First-principles data

- Cu2In2SnSb in R3m, on the lattice of Au2In2SnSb: r2SCAN (remark: doubtful) density of states within about 0.2 eV of the Fermi level 0.375 states/eV per atom
- Nb₂VSe₄Te₂ in P3m1: rev-vdW-DF2 density of states within about 0.2 eV of the Fermi level 0.898 states/eV per atom, spin polarisation near the Fermi level 2.74 %, largest spin moment on one atom 0.811 μB
- SrLaRu₂Ge₂ in P4mm, sheared by +6.75% between the [100] and [001] axes: optB88-vdW density of states within about 0.2 eV of the Fermi level 0.728 states/eV per atom
- Mn2FePd6 in Fmmm: EV93 (remark: not the ground state) density of states within about 0.2 eV of the Fermi level 0.673 states/eV per atom, spin polarisation near the Fermi level -45.91 %, largest spin moment on one atom 3.801 μB